A (100) slab of tetragonal AgKSe (P4/nmm) (17.8 Å thick film) was studied in HSE06, where its conduction band minimum below the vacuum level equals 2.76 eV.